Calculated properties

gaseous BS (name: boron monosulfide) was studied in binary-encounter-Bethe (BEB) theory on G0W0 levels//ωB97X-D3(BJ) (remark: not checked against measurements), where its electron energy at the peak of the ionisation cross section equals 61 eV.

gaseous AlCl(AsH3) (name: (arsine)chloroaluminium) was studied in binary-encounter-Bethe (BEB) theory on G0W0 levels//ωB97X-D3(BJ) (remark: not checked against measurements), where its electron energy at the peak of the ionisation cross section equals 56 eV.

gaseous InCl3(NHMe2) (name: trichloro(dimethylamine)indium) was studied in binary-encounter-Bethe (BEB) theory on G0W0 levels//ωB97X-D3(BJ) (remark: not checked against measurements), where its electron energy at the peak of the ionisation cross section equals 73 eV.

gaseous GaCl2(dmae) (name: dichloro(2-dimethylaminoethoxo)gallium) was studied in binary-encounter-Bethe (BEB) theory on G0W0 levels//ωB97X-D3(BJ) (remark: not checked against measurements), where its electron energy at the peak of the ionisation cross section equals 78 eV.